First-principles data

When AlB2N2P in P3m1 (at 4 GPa) is calculated with GGA-PBEsol, the volume per atom is 9.3 Å3/atom.